{"compound": "Mg6 S1 Se1 Te4", "space_group": "C2/m", "method": "revPBE", "remark": "doubtful: the cell and its end members may not have kept one structure", "mixing energy relative to Mg3SeTe2 and Mg3STe2 in the Immm structure [meV per atom]": 0.668}